Calculated properties

OH-terminated α-cristobalite SiO₂(101), 4.9 single SiOH/nm², reaction O-Co(MeCp)* + H2O → O-Co(OH)* + MeCpH (co-reactant's ligand exchange; following O-H* + Co(MeCp)2 → O-Co(MeCp)* + MeCpH; the grafted Co is bonded to one O and one OH of the surface), 1.63 nm² slab cell
functional: HSE06-D3(BJ)//r²SCAN+rVV10
remark: not checked against measurements; the reference surface relaxed to a lower form
reactant adsorption energy (negative if bound): -0.44 eV
energy of reaction between isolated reactants and isolated products: 0.68 eV
reaction energy for the lowest-energy site found, between separated reactants and separated products: 0.64 eV
E(adsorbed products) − E(separated reactants), before desorption: -0.42 eV
product desorption energy: 1.09 eV

H-covered Ge(001)-2×1, reaction SnCl2(g) + H* → SnHCl2* (insertion in a surface bond) at a surface Ge atom, 2.56 nm² cell
functional: HSE06-D3(BJ)//r²SCAN+rVV10
remark: not checked against measurements
reactant adsorption energy (negative if bound): -0.93 eV
energy change on going from the separated reactants to the product: -0.87 eV

Cl-covered Si(111) with one adatom bound to each topmost Si, etch step (*Si)3SiCl + NH3(g) → (*Si)3Si(NH2) + HCl(g) (NH3 replacing Cl), periodic slab with a lateral area of 1.15 nm²
functional: HSE06-D3(BJ)//r²SCAN+rVV10 with a ωB97M-V cluster correction
remark: not checked against measurements
E_ads of the reactant (negative if bound): -0.12 eV
E(separated products) − E(separated reactants): 0.40 eV
reaction energy ΔE_r (free reactants to adsorbed products, desorption excluded): 0.19 eV
desorption energy of the gas-phase product: 0.21 eV

bare β-Si3N4(0001), reaction SiH2(NEt2)2 → SiH2(NEt2)* + NEt2* (dissociative adsorption), periodic cell with a 1.50 nm² cross section
functional: HSE06-D3(BJ)//r²SCAN+rVV10
remark: not checked against measurements; that state lies past the path's highest saddle
E_ads before reaction (negative = bound): -4.91 eV